Calculated properties

Ge(110):H with one H on every top-layer Ge atom, after uptake of 4.4 HF per nm², 1.36 nm² cell
functional: r²SCAN+rVV10
remark: a rebuilt layer, which a real surface needn't reach; from a provisional projection
mean ICOHP of the intact back bonds to Ge before the modification (surface Ge bonded to 1 H of the added atoms): -5.26 eV
mean ICOHP of the intact back bonds to Ge after the modification (surface Ge bonded to 1 H of the added atoms): -5.34 eV